Simulation summary

Compound & Space group & Case & Method & Remark & e²qQ/h (⁹¹Zr) [MHz] \\
\hline
monoclinic ZrO$_{2}$ & P2$_{1}$/c & sulfur on the oxygen site, charge -1, spin 1/2, on the O site with 3 Zr at a mean 2.09 Å, about C1 symmetry, nucleus: Zr with 6 O at 2.15 to 2.29 Å and 1 S at 2.42 Å, with the most spin & PBEsol on HSE06 geometries & not checked against measurements & 19.6 \\